Simulation summary

According to rev-vdW-DF2//r2SCAN+rVV10, the reaction C3H8(g) → CH(CH3)2* + H* (dissociative adsorption; CH(CH3)2 goes to the Si atom and H to the C atom) at an atom of a step's edge and a top atom bonded to it (bare Si and bare C) on otherwise H-terminated 4H-SiC(000-1) with bilayer steps (in-plane supercell area 2.62 nm²) (remark: r2SCAN+rVV10 missed its lab check on barriers) has an Ea (relative to the adsorbed state) of 1.53 eV, an ETS − E(separated reactants) of 1.16 eV, a reverse barrier height Eb,rev of 3.27 eV and an overall energy barrier (largest rise from any state to a later one) of 1.53 eV.

According to RPBE//r2SCAN+rVV10, the reaction SiH2* → SiH* + H* (decomposition of an adsorbed fragment; the group's H moves to a surface Si atom that is two bonds from its site) bridging the two atoms of one dimer (Si and Si) on otherwise bare Si(001)-(2×1) strained −1.5% in plane (in-plane supercell area 2.29 nm²) (remark: r2SCAN+rVV10 missed its lab check on barriers; the path was followed in a higher electronic state) has a reaction barrier of 1.04 eV and a reverse barrier height Eb,rev of 0.80 eV.

At the r2SCAN+rVV10 level, the reaction C2H5O* → C2H4 + OH* at a full inhibitor layer of ethanol (bound by EtOH + OH* → C2H5O* + H2O; 3.4 per nm²) on amorphous SiO2 with 4.1 OH per nm² (1.45 nm² cell) (remark: this method missed its lab check on layers' densities and losses; one patch of a glass that a learned potential made; the slab has a lower form) shows an activation energy barrier of 2.53 eV, a reaction energy to the adsorbed products of 0.56 eV, a ΔE_rxn to the separated products of 0.98 eV and an energy of desorption of the volatile product of 0.42 eV.

According to HSE06-D3(BJ)//r2SCAN+rVV10 with a CCSD(T) cluster correction, the reaction N-H* + SiH2Cl2 → N-SiHCl2* + H2 (first ligand exchange) on β-Si3N4(0001) with 6.0 NH2 and 6.0 NH per nm² (1.50 nm² cell) (remark: r2SCAN+rVV10 missed its lab check on barriers; other bonds change too) has a forward barrier from the adsorbed state of 1.41 eV, a barrier height measured from the separated reactants of 0.79 eV, an Ea,rev (from adsorbed products) of 1.97 eV and an overall activation energy (maximum energy increase from any state to any later state, including desorption) of 1.41 eV.